Calculated properties

Task: estimate the r2SCAN+rVV10 result for ZrO2:C in the monoclinic P21/c phase, C on 1.56% of the anion sublattice, compensating V_O on 1.56% of sites (no external stress, supercell composition Zr32CO62).
Answer: monoclinic β angle 99.4 ° and cell volume normalised by the number of cation sites 35.25 Å^3